Simulation summary

AM05 predicts that Mg3La3Cu3As5P [P31m] has a hole effective mass (harmonic mean over directions) of 0.331 m_e.
DFT (r2SCAN) predicts that La2Pd5PtSi [Cm, #8] has a mean bond length at the La site for 15-fold coordination of 3.229 Å.
DFT (r2SCAN) predicts that the point defect Zr_Nb in NbAu2 [P6/mmm, #191] (1/9 substitution) has a density of electronic states g(E) within roughly 0.4 eV on either side of the Fermi level of 0.330 states/eV per atom.
optB86b-vdW gives Y2Pd3Pt3Si [P1, #1] (remark: doubtful: it includes the strain energy of another functional's geometry) a ΔEf of -1.01 eV/atom.
TASK predicts that barium metasilicate (BaSiO3) [R-3m, #166] has a hole effective mass (harmonic mean over directions) of 1.988 m_e.
DFT (r2SCAN) gives the point defect Au_Mo (site 2 of 2) in molybdenum mononitride (MoN) [P63/mmc, #194] (1/16 substitution) a length of lattice vector a of 2.868 Å, a c lattice constant of 11.45 Å, an average nearest-neighbor distance at the 6-coordinate dopant site of 2.375 Å and a lattice volume change on a per-atom basis of 2.080 %.
hybrid DFT (HSE06) predicts that a neutral Bi-on-Ti antisite (site 2 of 2) in Ti4InBiN2 [P-6m2] (32-atom cell) has a density of electronic states g(E) within roughly 0.4 eV on either side of the Fermi level of 0.477 states/eV per atom.
r2SCAN+rVV10 gives TlInCdGeSe4 [I222, #23] a hole effective mass (harmonic mean over directions) of 0.510 m_e.
optPBE-vdW predicts that the point defect Mo_Hf (13-fold site) in Hf6CoGa2 [P-62m, #189] (8.33% Mo-doped) has a density of electronic states g(E) within roughly 0.4 eV on either side of the Fermi level of 0.906 states/eV per atom.
DFT-PBEsol predicts that La3Pt4Zn4 [Immm, #71] has a density of electronic states g(E) within roughly 0.4 eV on either side of the Fermi level of 0.507 states/eV per atom.
DFT (LDA) predicts that the (11-20) surface plane of ordered ScTe0.5Se0.5 [P63/mmc, #194] (9.7-Å-thick slab) has an electron work function of 3.54 eV.
MACE-MPA-0 (machine-learned potential) gives WRh3 [I4/mmm, #139] an elastic stiffness coefficient c44 of 198.0 GPa, a Poisson's ratio νH in the Hill approximation of 0.277, a vL (polycrystal) of 6.124 km/s, a transverse elastic wave velocity in the polycrystal of 3.401 km/s and a Debye temperature from elastic constants of 461.8 K.
hybrid DFT (HSE06) predicts that the point defect As_Se (next to 2 Ti and 1 Zr) in a sheet of HfZrTi2Se8 (1/32 substitution) (remark: doubtful: a missing or small moment may come from starting with too little spin, or none) has an electron work function of 6.00 eV.
PET-MAD-S 1.6 (machine-learned potential) gives Tl2SeI4 [I4/mmm, #139] a ΔEf of -0.56 eV/atom.
DFT (r2SCAN) gives the (010) surface plane of Ba5Bi2O2 [C2/m, #12] (5.5-Å-thick slab) a surface energy per unit area of 0.41 J m-2.
DFT-PBEsol predicts that Ta2V3Mo [R-3m, #166] has a ΔEf of -0.15 eV/atom.